Simulation summary

crystal, system, functional, remark, result
(11-20)-plane 180° domain wall of wz-Al0.917Mg0.042Zr0.042N, "armchair domain wall, single random-alloy snapshot (240 sites)", r2SCAN+rVV10, not checked against measurements, wall energy 270 mJ/m²; average barrier to domain-wall displacement by one step with the wall constrained to stay planar 286 mJ/m²
(10-10)-plane 180° domain wall of wz-BN, IDB* running along the zigzag direction, HSE06 on r2SCAN+rVV10 geometries, not checked against measurements, wall energy 827.6 mJ/m²
(11-20)-plane 180° domain wall of wz-InN, "armchair inversion domain boundary, -2% biaxial strain perpendicular to the c axis", r2SCAN+rVV10, not checked against measurements; one structure has almost no gap, wall energy 295.8 mJ/m²; domain-wall sideways-motion barrier per unit area (entire wall advancing one step) 258.7 mJ/m²
(10-10)-plane 180° domain wall of wz-Ga0.565Sc0.435N, "inversion boundary IDB* with zigzag structure, one sample of random alloy disorder on 216 sites", LDA on r2SCAN+rVV10 geometries, not checked against measurements, wall energy 203 mJ/m²; average barrier to domain-wall displacement by one step with the wall constrained to stay planar 238 mJ/m²
(31-40)-plane 180° domain wall of wz-CuBr, "IDB* structure, kink-kink separation 3.5 cells, kink-mediated wall motion using the existing kinks", DFT-PBEsol, not checked against measurements, wall energy -9.6 mJ/m²; domain-wall sideways-motion barrier per unit area (entire wall advancing one step) 30.1 mJ/m²; polarisation difference between the two domains separated by the wall 60.4 μC/cm²
(21-30)-plane 180° domain wall of wz-Al0.583Ga0.417N, "stepped IDB* (a kink each 2½ cells), propagating through movement of those kinks, one randomly drawn configuration (216 sites)", LDA on r2SCAN+rVV10 geometries, not checked against measurements, wall energy 345 mJ/m²
the 180° domain wall on (31-40) in wurtzite MgSe, "an IDB* with a kink every 3½ cells, whose step moves those kinks", HSE06 on r2SCAN+rVV10 geometries, not checked against measurements, wall energy 77.7 mJ/m²; domain-wall sideways-motion barrier per unit area (entire wall advancing one step) 44.8 mJ/m²
(11-20)-plane 180° domain wall of wz-Zn0.917Mg0.083O, "armchair domain wall, single random-alloy snapshot (240 sites)", PBEsol on r2SCAN+rVV10 geometries, not checked against measurements, wall energy 186 mJ/m²; average barrier to domain-wall displacement by one step with the wall constrained to stay planar 128 mJ/m²
(10-10)-plane 180° domain wall of wz-GaN, "IDB* zigzag inversion domain boundary, -1% biaxial strain perpendicular to the c axis", HSE06 on r2SCAN+rVV10 geometries, not checked against measurements, wall energy 328.6 mJ/m²; domain-wall sideways-motion barrier per unit area (entire wall advancing one step) 598.2 mJ/m²
(010) 180° domain wall in orthorhombic Pca21 Hf0.250Zr0.750O2, "tetragonal order parameter not reversed, polar layers in phase, one randomly generated arrangement with 216 sites", LDA on r2SCAN+rVV10 geometries, not checked against measurements, "wall energy 373 mJ/m²; mean barrier for the wall to move one step, held flat (with oxygen staying in its cation tetrahedron) 19 mJ/m²"
(10-10)-plane 180° domain wall of wz-ZnSe, "IDB* zigzag inversion domain boundary, +3% biaxial strain perpendicular to the c axis", LDA on r2SCAN+rVV10 geometries, not checked against measurements, wall energy 117.5 mJ/m²; domain-wall sideways-motion barrier per unit area (entire wall advancing one step) 215.7 mJ/m²
the 180° domain wall on (010) in polar orthorhombic (Pca21) Hf0.5Zr0.5O2, "with the tetragonal pattern kept and the polar layers in register, cations ordered in planes that alternate along c, at +2% biaxial strain across the polar axis", LDA on r2SCAN+rVV10 geometries, not checked against measurements, "wall energy 317.1 mJ/m²; areal energy barrier for the whole domain wall to move by one step, oxygen not leaving its cation tetrahedron 77.5 mJ/m²"
(10-10)-plane 180° domain wall of wz-Al0.583Mg0.278Ta0.139N, "inversion boundary IDB* with zigzag structure, one sample of random alloy disorder on 216 sites", HSE06 on r2SCAN+rVV10 geometries, not checked against measurements; the walls aren't all flat, wall energy 172 mJ/m²; average barrier to domain-wall displacement by one step with the wall constrained to stay planar 267 mJ/m²
the 180° domain wall on (010) in polar orthorhombic (Pca21) HfO2, "with the tetragonal pattern kept and the polar layers in register, at +1% biaxial strain across the polar axis", LDA on r2SCAN+rVV10 geometries, not checked against measurements, "wall energy 402.5 mJ/m²; areal energy barrier for the whole domain wall to move by one step, oxygen not leaving its cation tetrahedron 79.9 mJ/m²"
(010) 180° domain wall in orthorhombic Pca21 Zr0.964Si0.036O2, "tetragonal distortion pattern reversed across the wall, polar layers aligned, Pbca-like at the wall, single random configuration of 168 sites", PBEsol on r2SCAN+rVV10 geometries, not checked against measurements; a lower form on the path isn't counted, wall energy 2 mJ/m²
180° domain wall on (11-20) in R3c LiNb0.136Ta0.864O3, "the Y wall, one random arrangement of 220 sites", LDA on r2SCAN+rVV10 geometries, not checked against measurements, wall energy 70 mJ/m²; average barrier to domain-wall displacement by one step with the wall constrained to stay planar 27 mJ/m²
180° domain wall on the (100) plane in tetragonal PbTi0.833Hf0.167O3, "random solid solution, one 180-site model", PBEsol on r2SCAN+rVV10 geometries, not checked against measurements, wall energy 149 mJ/m²; average barrier to domain-wall displacement by one step with the wall constrained to stay planar 62 mJ/m²
the 180° domain wall on (010) in polar orthorhombic (Pca21) Hf0.929Ti0.071O2, "with the tetragonal pattern reversed and the polar layers in register, which is locally Pbca, one random arrangement of 168 sites", r2SCAN on r2SCAN+rVV10 geometries, not checked against measurements, "wall energy -19 mJ/m²; mean barrier for the wall to move one step, held flat (with oxygen crossing the cation plane) 251 mJ/m²"
the 180° domain wall on (110) in polar orthorhombic (Pca21) Zr0.75Hf0.25O2, "with the tetragonal pattern kept and the polar layers in register, cations ordered with one Hf in each 12-atom cell", HSE06 on r2SCAN+rVV10 geometries, not checked against measurements; the cell's two walls differ, "wall energy 279.6 mJ/m²; areal energy barrier for the whole domain wall to move by one step, oxygen not leaving its cation tetrahedron 47.3 mJ/m²"
(10-10)-plane 180° domain wall of wz-Al0.667Sc0.333N, "inversion boundary IDB* with zigzag structure, one sample of random alloy disorder on 216 sites", r2SCAN+rVV10, not checked against measurements, wall energy 170 mJ/m²; average barrier to domain-wall displacement by one step with the wall constrained to stay planar 343 mJ/m²
(11-20)-plane 180° domain wall of wz-Ga0.567Sc0.433N, "armchair domain wall, single random-alloy snapshot (240 sites)", HSE06 on r2SCAN+rVV10 geometries, not checked against measurements, wall energy 200 mJ/m²; average barrier to domain-wall displacement by one step with the wall constrained to stay planar 141 mJ/m²
(10-10)-plane 180° domain wall of wz-AlN, "IDB* zigzag inversion domain boundary, -3% biaxial strain perpendicular to the c axis", HSE06 on r2SCAN+rVV10 geometries, not checked against measurements, wall energy 281.8 mJ/m²; domain-wall sideways-motion barrier per unit area (entire wall advancing one step) 728.2 mJ/m²
(100) 180° domain wall in orthorhombic Pca21 ZrO2, with the tetragonal pattern kept and the polar layers in register, DFT-PBEsol, not checked against measurements, "wall energy 188.4 mJ/m²; areal energy barrier for the whole domain wall to move by one step, oxygen not leaving its cation tetrahedron 74.4 mJ/m²; polarization change across the domain wall, O staying in its cation tetrahedron 108.8 μC/cm²"
the 180° domain wall on (10-10) in wurtzite Al0.667Lu0.333N, "the zigzag inversion boundary IDB*, one random arrangement of 216 sites", r2SCAN+rVV10, not checked against measurements, wall energy 162 mJ/m²; average barrier to domain-wall displacement by one step with the wall constrained to stay planar 374 mJ/m²
180° domain wall on (11-20) in R3c LiTaO3, the Y wall, r2SCAN+rVV10, not checked against measurements, wall energy 84.4 mJ/m²; domain-wall sideways-motion barrier per unit area (entire wall advancing one step) 26.2 mJ/m²; critical field for barrierless motion of the entire domain wall at 0 K 3.5 MV/cm; polarisation difference between the two domains separated by the wall 121.4 μC/cm²; expansion normal to the domain wall 0 pm; largest Bloch-like polar displacement in the wall 0.02 Å
(10-10)-plane 180° domain wall of wz-Al0.833Mg0.083Si0.083N, "inversion boundary IDB* with zigzag structure, one sample of random alloy disorder on 216 sites", HSE06 on r2SCAN+rVV10 geometries, not checked against measurements, wall energy 255 mJ/m²; average barrier to domain-wall displacement by one step with the wall constrained to stay planar 528 mJ/m²
(10-10)-plane 180° domain wall of wz-CuI, IDB* running along the zigzag direction, RPA@r2SCAN on r2SCAN+rVV10 geometries, "not checked against measurements; a lower form on the path isn't counted; in a short cell, with convergence untested", wall energy 57 mJ/m²; domain-wall sideways-motion barrier per unit area (entire wall advancing one step) 111.0 mJ/m²
(10-10)-plane 180° domain wall of wz-CdSe, IDB* running along the zigzag direction, RPA@r2SCAN on r2SCAN+rVV10 geometries, "not checked against measurements; in a short cell, with convergence untested", wall energy 106 mJ/m²; domain-wall sideways-motion barrier per unit area (entire wall advancing one step) 184.0 mJ/m²
(31-40)-plane 180° domain wall of wz-MgTe, "IDB* structure, kink-kink separation 3.5 cells, kink-mediated wall motion using the existing kinks", DFT (r2SCAN), not checked against measurements, wall energy 73.5 mJ/m²; domain-wall sideways-motion barrier per unit area (entire wall advancing one step) 41.7 mJ/m²; polarisation difference between the two domains separated by the wall 86.9 μC/cm²
the 180° domain wall on (21-30) in wurtzite Zn0.917Mg0.083O, "an IDB* with a kink every 2½ cells, whose step moves those kinks, one random arrangement of 216 sites", PBEsol on r2SCAN+rVV10 geometries, not checked against measurements, wall energy 181 mJ/m²
the 180° domain wall on (11-20) in wurtzite Al0.750Mg0.125Ti0.125N, "the armchair inversion boundary, one random arrangement of 240 sites", HSE06 on r2SCAN+rVV10 geometries, not checked against measurements, wall energy 247 mJ/m²; average barrier to domain-wall displacement by one step with the wall constrained to stay planar 212 mJ/m²
the 180° domain wall on (11-20) in wurtzite Al0.958B0.042N, "the armchair inversion boundary, one random arrangement of 240 sites", HSE06 on r2SCAN+rVV10 geometries, not checked against measurements, wall energy 299 mJ/m²; average barrier to domain-wall displacement by one step with the wall constrained to stay planar 280 mJ/m²